{"formula": "monoclinic Fr2CuAgSO3", "sg": "Cm", "xc": "HISS", "remark": "doubtful: the cell and its end members may not have kept one structure", "excess enthalpy over a mechanical mixture of Amm2 Fr2CuAgO4 and Amm2 Fr2CuAgS4 [meV/atom]": 57.16}